DFT results

Within r²SCAN+U, Nb1 O8 V3 (No. 10) is found to have a density ρ of 4.92 g/cm^3 and a decomposition energy (negative if stable) of 7 meV atom⁻¹. beta-Si3N4 (P63/m) was studied in DFT (r2SCAN), where its density ρ equals 3.20 g/cm^3 and its crystal binding energy relative to isolated atoms equals 6.02 eV/atom. In the lab, it shows a density of 3200 kg/m³ (β). In the lab, Si3N4 (α, P31c) shows a cohesive energy of 3993.2 kJ/mol. Within r²SCAN+U, Co1 O8 W2 Y1 (No. 3) is found to have a calculated direct band gap of 1.48 eV and a bandgap calculated with spin–orbit coupling (SOC) of 1.41 eV. Hf1 O4 V1 (No. 12) was studied in DFT (r2SCAN), where its compression modulus equals 151 GPa. Within DFT (r2SCAN), Ga3 Rb1(112) surface (No. 119) is found to have a surface energy γ of 0.61 J/m^2. Co4 Ga3 Ge1(10-11) surface (No. 146) was studied in DFT (r2SCAN), where its surface energy γ equals 1.56 J/m^2. Within DFT (r2SCAN), Au4 Mg1 Pd4(211) surface (No. 139) is found to have a surface energy γ of 1.40 J/m^2. CuMnP2Se6 (P1) was studied in r²SCAN+rVV10, where its density ρ equals 4.80 g/cm^3, its decomposition energy (negative if stable) equals 3 meV atom⁻¹, its crystal binding energy relative to isolated atoms equals 3.41 eV/atom and its density of states at the Fermi level equals 0.19 per eV per atom. Within DFT (r2SCAN), NaTl2ScF6 (Fm-3m) is found to have a net magnetic moment μ of 0.00 Bohr magnetons per atom. Gd2Co2Al (Immm) was studied in DFT (r2SCAN), where its maximum local magnetic moment equals 7.27 μB, its Js equals 1.58 T and its spin polarization ratio at the Fermi energy (absolute value) equals 31 %. RbFeTi3O8 (Cm) was studied in r²SCAN+U, where its calculated energy gap equals 2.73 eV. Fe13 Rh3 (No. 123) was studied in DFT (r2SCAN), where its compression modulus equals 197 GPa.